Calculated properties

With r²SCAN+rVV10 and r²SCAN, we obtain for Y4AgBiS8 (R3m) an electron polaron coupling constant α of 1.56, an electron polaron binding energy Ep of 56 meV, a polaron mass for electrons of 0.93 m₀, a Fröhlich coupling constant α for holes of 2.12, a binding energy of the hole polaron of 77 meV and a polaron-renormalized hole effective mass of 1.9 m₀. With r²SCAN, we obtain for Al2(CN2)3 (R-3c) a vibrational Helmholtz energy A_vib at 50 K of 123 meV/atom, a vibrational Helmholtz energy A_vib at 100 K of 123 meV/atom, a vibrational Helmholtz energy A_vib at 200 K of 118 meV/atom, a vibrational Helmholtz energy A_vib at 298 K of 109 meV/atom, a vibrational Helmholtz energy A_vib at 600 K of 51 meV/atom and a vibrational Helmholtz energy A_vib at 1000 K of -73 meV/atom.